[DFT (r2SCAN)] LiBe2AlS4 in I-42m: average volume per atom = 16.7 Å³ per atom